Computed values

Calculations on a slab model of the monoclinic ZrO2 (001) surface (P21/c, free-standing, 6 cation layers) (2 O_ads (peroxide)/27 Å² on each face) with one-shot HSE06 on r2SCAN+rVV10 orbitals and geometries (remark: not checked against measurements) yield a γ_surf (mean of both faces, relative to the crystal and free O2 at 0 K) of 1.99 J/m², a total energy referenced to the bulk monoclinic (P21/c) crystal and isolated O2 molecules at T = 0 K of 556.5 meV per cation, an energy to add oxygen from O2 to the adsorbate-free film as peroxide, per added atom (negative if downhill) of 0.433 eV and a change in ionization potential relative to the bare film (from the bulk VBM, averaged over both surfaces) of 1.19 eV.

With r2SCAN+rVV10, we obtain for a slab model of the monoclinic HfO2 (011) surface (P21/c, free-standing, 4 cation layers) (before adsorption) (remark: not checked against measurements) a γ_surf (mean of both faces) of 1.91 J/m², a ΔE vs. bulk monoclinic (P21/c) of 1109.2 meV per cation and an absolute vacuum-level difference between the two surfaces of 0.00 eV.

With r2SCAN+rVV10, we obtain for a free-standing (111) slab of polar orthorhombic (Pca21) Hf0.5Zr0.5O2 with 2 cation layers (polar axis: c, ordering: alternate Hf and Zr planes, cell area: 45 Å², adsorbed per face: 4 H2O/cell, positive-to-negative face transfer: 1 H⁺/cell) (remark: not checked against measurements) a γ_surf (mean of both faces, relative to the crystal and free H2O at 0 K) of -0.28 J/m², a total energy referenced to the bulk monoclinic (P21/c) crystal and isolated H2O molecules at T = 0 K of -158.7 meV per cation, a parent bulk phase energy with the monoclinic (P21/c) bulk set to zero of 38.7 meV per cation and a H2O adsorption energy per cell relative to the bare film (negative = favorable) of -10.247 eV.

Calculations on the (3 3 -2) surface of Ta [Im-3m, #229] (unreconstructed (110) vicinal) with DFT-PBEsol (remark: not checked against measurements) yield a γ_surf of 2.93 J/m².